Ir(111), with a quarter layer of O in fcc hollows (2×2), surface Ir atom (bonded to 9 Ir, and to 2 C of the adsorbate; 1.0 Å below the adsorbate-free surface's top heavy atom) beside intact adsorbed hexafluorobutadiene, coverage 0.98 per nm²
functional: r2SCAN ΔSCF on r2SCAN+rVV10 geometries
remark: its lab check passed, but had no case like this; at best metastable, as a reacted form is lower; a bond of the surface opens
Fermi-referenced Ir 4f7/2 XPS binding energy calibrated to a single measured peak: 60.81 eV
ΔBE(Ir 4f7/2) vs. the substrate peak: 0.00 eV
initial-state contribution to the Ir 4f7/2 core-level shift relative to the substrate peak: -0.27 eV
final-state relaxation term in BE(Ir 4f7/2) − BE(substrate Ir 4f7/2): 0.27 eV